DFT results

| Formula | Symmetry | Case | Functional | Remark | Result |
|---|---|---|---|---|---|
| VTi2O5 | Cc | - | r²SCAN+U | - | G 84 GPa; modulus of elasticity 218 GPa |
| Y9C | R-3m | - | r²SCAN | - | volume 31 Å³ per atom |
| Th3SeS2 | P-6m2 | - | r²SCAN | - | calculated density 9.12 g/cc; E_hull (compound itself excluded from the hull) 176 meV per atom; crystal binding energy relative to isolated atoms 6.14 eV atom⁻¹; DOS(EF) 0.77 per eV per atom |
| BiVTa2 | P-3m1 | - | r²SCAN+rVV10 | - | E_f 0.0 eV atom⁻¹ |
| W3S7 | P1 | - | r²SCAN+rVV10 | - | volume 19 Å³ per atom |
| Au2SrS2(103) | I4_1/amd | - | r²SCAN | - | surface energy γ 0.5 J/m2 |
| NbHf2O6 | P6_3/mmc | - | r²SCAN | the magnetic order is undecided | net spin moment 0.1 μB per atom |
| AuNi2Fe | Immm | - | r²SCAN | the magnetic order is undecided | net spin moment 1.1 μB per atom |
| VMg5O6 | P-3m1 | - | HSE06 | - | theoretical band gap 3.2 eV |
| Fe6GaGe | Fm-3m | - | r²SCAN | - | calculated density 8.16 g/cc; E_hull (compound itself excluded from the hull) -2 meV per atom; crystal binding energy relative to isolated atoms 4.44 eV atom⁻¹; DOS(EF) 0.43 per eV per atom |
| Be7Zn3Cu20O40 | P3m1 | - | HSE06 | - | theoretical minimum vertical gap between the valence and conduction bands 1.43 eV |
| Al4Cu3LiTe8 | P-4 | light: 520, lifetime: 1, gap: HSE06, bands: semilocal, shift: -0.05 | a photovoltaic cell's simulation (drift-diffusion from r²SCAN and HSE06, with an input set by hand) | with an input set by hand | power conversion efficiency under 520 nm laser illumination 59.7 %; Voc (520 nm laser) 1.70 V; short-circuit current per unit incident power under 520 nm laser illumination 406 mA/W; J–V curve fill factor at a laser wavelength of 520 nm 86 % |